Simulation summary

We ran PBEsol+D3 on In3AlGa2Sb6 (P31m) (remark: doubtful: it includes the strain energy of another functional's geometry) and found that its enthalpy of mixing ΔH_mix from the P3m1 end members InGaSb2 and InAlSb2 is 1.302 meV/atom.